Simulation summary

Calculations on butanethiol adsorbed on methylated a-SiO₂ (SiOCH model) with 2.8 Si-CH₃ and 1.4 OH per nm² (in-plane cell area 1.45 nm²) with ωB97M-V//r2SCAN+rVV10 (remark: not checked against measurements; one patch of a glass that a learned potential made; the slab may have a lower form) yield an energy of molecular adsorption, with negative values meaning bound of -0.77 eV.